{"compound": "single iron adatom at the B-type step edge, with its triangular microfacet, on hafnium (0001)", "method": "GGA-PBEsol", "remark": "the adatom is metastable, as it's lower once it enters or rearranges the surface; functionals disagree on its spin", "total-energy difference, adatom at the base of the step minus adatom on the terrace [eV]": -0.939}
{"compound": "single Zr atom adsorbed at an A-type, square-microfaceted step of Co(0001)", "method": "r2SCAN+rVV10", "total-energy difference, adatom at the base of the step minus adatom on the terrace [eV]": -0.577}
{"compound": "a single Zr adatom at a B step (with a triangular microfacet) of Al(111)", "method": "GGA-PBEsol", "remark": "a lower site may have been missed; the adatom is metastable, as it's lower once it enters or rearranges the surface", "total-energy difference, adatom at the base of the step minus adatom on the terrace [eV]": -1.153}
{"compound": "single Pt atom adsorbed at an A-type, square-microfaceted step of Cu(111)", "method": "GGA-PBEsol", "remark": "the adatom is metastable, as it's lower once it enters or rearranges the surface", "total-energy difference, adatom at the base of the step minus adatom on the terrace [eV]": -1.098}
{"compound": "a single Ag adatom at a close-packed step of Ni(100)", "method": "r2SCAN+rVV10", "total-energy difference, adatom at the base of the step minus adatom on the terrace [eV]": -0.290}
{"compound": "a single Cr adatom at an A step (with a square microfacet) of Ag(111)", "method": "r2SCAN+rVV10", "total-energy difference, adatom at the base of the step minus adatom on the terrace [eV]": -0.590}
{"compound": "Sb monomer at a close-packed step on Rh(100)", "method": "GGA-PBEsol", "total-energy difference, adatom at the base of the step minus adatom on the terrace [eV]": -0.227}
{"compound": "single molybdenum adatom at the B-type step edge, with its triangular microfacet, on magnesium (0001)", "method": "GGA-PBEsol", "remark": "the adatom is metastable, as it's lower once it enters or rearranges the surface; functionals disagree on its spin", "total-energy difference, adatom at the base of the step minus adatom on the terrace [eV]": -1.072}
{"compound": "single zirconium adatom at the B-type step edge, with its triangular microfacet, on titanium (0001)", "method": "GGA-PBEsol", "total-energy difference, adatom at the base of the step minus adatom on the terrace [eV]": -0.976}
{"compound": "Hf monomer at a close-packed step on Mo(110)", "method": "GGA-PBEsol", "total-energy difference, adatom at the base of the step minus adatom on the terrace [eV]": -1.072}
{"compound": "Ag monomer at a close-packed step on Au(100)", "method": "r2SCAN+rVV10", "total-energy difference, adatom at the base of the step minus adatom on the terrace [eV]": -0.236}